| Formula | Symmetry | System | Method | Average nearest-neighbor distance [Å] | Film thickness (nucleus to nucleus) [Å] | Smallest interatomic separation [Å] |
|---|---|---|---|---|---|---|
| Na3BrI2 | I4/mmm | (110) surface, 9.4 Å film | HSE06 hybrid DFT | 3.035 | 6.665 | 2.919 |